At the rev-vdW-DF2 level, SiH2Cl adsorbed on Si-terminated C54-TiSi2(111) precovered with 17.6 Ti per nm² (1.36 nm² cell) (remark: the program warned about an electronic state; an adsorbed state may be short-lived) shows a shortest bond from adsorbate Si to surface Ti of 2.42 Å, a shortest bond from adsorbate H to surface Ti of 2.04 Å, a shortest bond from adsorbate Cl to surface Ti of 2.46 Å, a longest Si-H bond length within the adsorbate of 1.63 Å and a Si-Cl bond length within the adsorbate of 2.39 Å.